Calculated properties

r2SCAN+rVV10 run on a shorted capacitor of wurtzite Al0.67Sc0.33N (0001) between N-ended NbN(111) electrodes, 8 cation planes thick, ordered alloy with zigzag chains of the rarer cation, rock-salt NbN strained to fit the film, abrupt single-domain model, at the interface that the polarization points toward (remark: not checked against measurements; the electrode is strained by up to 5.0%; an electrode reconstructed) finished: number of contacts from film Al to electrode Nb, normalized by interface area = 3.6 per nm², d_min(Al_film–Nb_electrode) = 3.29 angstrom, average contact length d_avg from aluminum in the film to niobium in the electrode = 3.29 angstrom, number of contacts from film Sc to electrode Nb, normalized by interface area = 10.9 per nm², d_min(Sc_film–Nb_electrode) = 3.47 angstrom, average contact length d_avg from scandium in the film to niobium in the electrode = 3.63 angstrom